[DFT (r2SCAN)] Hf2ON2 (space group P1): calculated min. direct gap = 2.53 eV, bandgap calculated with spin–orbit coupling (SOC) = 2.52 eV
[hybrid DFT (HSE06)] PtRhSbO6 (space group P-31c): calculated min. direct gap = 2.30 eV, bandgap calculated with spin–orbit coupling (SOC) = 2.25 eV, calculated spin-orbit-corrected direct band-gap energy = 2.30 eV
[hybrid DFT (HSE06)] francium silver bismuth bromide (Fr2AgBiBr6) (space group Fm-3m): calculated min. direct gap = 3.20 eV, bandgap calculated with spin–orbit coupling (SOC) = 1.76 eV, calculated spin-orbit-corrected direct band-gap energy = 2.38 eV
[hybrid DFT (HSE06)] barium gold fluoride (BaAu2F12) (space group P1): calculated min. direct gap = 4.09 eV, bandgap calculated with spin–orbit coupling (SOC) = 4.06 eV, calculated spin-orbit-corrected direct band-gap energy = 4.08 eV
[GW (G₀W₀@r2SCAN)] MgZnPtO4 (space group Imma): calculated min. direct gap = 3.02 eV, VBM quasiparticle weight Z = 0.76, quasiparticle renormalization factor Z at the CBM = 0.80, bandgap calculated with spin–orbit coupling (SOC) = 3.08 eV, calculated spin-orbit-corrected direct band-gap energy = 3.08 eV
[hybrid DFT (HSE06)] CuRe2(NH3)4O8 (space group P-1): calculated min. direct gap = 3.96 eV, bandgap calculated with spin–orbit coupling (SOC) = 3.86 eV
[hybrid DFT (HSE06)] BaSbF5 (space group Pbcm): calculated min. direct gap = 6.22 eV, bandgap calculated with spin–orbit coupling (SOC) = 6.10 eV, calculated spin-orbit-corrected direct band-gap energy = 6.18 eV
[hybrid DFT (HSE06)] calcium tin bromide (Ca2SnBr6) (space group P-31m): calculated min. direct gap = 3.88 eV, bandgap calculated with spin–orbit coupling (SOC) = 3.79 eV, calculated spin-orbit-corrected direct band-gap energy = 3.79 eV